First-principles data

formula & symmetry & system & functional & remark & result \\
\hline
beta-Ga2O3 & C2/m & Ca on Ga's site next to Cl on O's site, charge 0, on the Ga site with 6 O at 1.94 to 2.07 Å and the O site with 3 Ga at 1.84 to 1.94 Å & r2SCAN meta-GGA & such values missed their lab check, which had only other elements & initial-state shift in Ga 2p core-electron binding energy (ΔCEBE) from its perfect-crystal value, for a single atom 2.6 Å from the defect center 0.41 eV; initial-state shift in Ga 2p core-electron binding energy (ΔCEBE) from its perfect-crystal value, for a single atom 2.9 Å from the defect center 0.85 eV; initial-state shift in Ga 2p core-electron binding energy (ΔCEBE) from its perfect-crystal value, for a single atom 3.7 Å from the defect center 0.05 eV \\
sapphire (aluminium oxide) & - & Y–H complex (Y_Al–H_i), charge 0, spin 1/2, about C1 symmetry, nucleus: O with 3 Al at 1.87 to 1.94 Å, 1 H at 2.03 Å and 1 Y at 2.29 Å, 2.03 Å from the atom with the most spin & HSE06 hybrid DFT & this charge is never the stable one & p contribution to the site's PAW-sphere spin magnetisation 0.054 electrons \\